According to DFT (PBEsol), TiNbGeSi$_3$ (space group C222) (using the TiZrGeSi$_3$ cell parameters) has a calculated VBM–CBM gap of 0.00 eV.
At the WC level, HfTa$_2$NbN$_4$ (space group Cmmm) (at 4.5 GPa) shows a calculated VBM–CBM gap of 0.00 eV.